Computed values

crystal  space group  functional  result
tetragonal Ba<sub>2</sub>IrAgN  P4/mmm, #123  r2SCAN+rVV10  density of states at the Fermi level with spin-orbit coupling 0.37 per eV per atom
G-phase Hf<sub>6</sub>Co<sub>7</sub>Al<sub>16</sub>  -  r2SCAN meta-GGA  ⟨V<sub>Bader</sub>⟩(Hf) 16.1 Å³; ⟨V<sub>Bader</sub>⟩(Co) 25.4 Å³; ⟨V<sub>Bader</sub>⟩(Al) 9.3 Å³